First-principles data

rev-vdW-DF2 gives AlH(CH3O) on the Al-terminated (110) surface of D0₂₃ ZrAl3 a r(Al–H) within the adsorbate of 1.60 angstrom.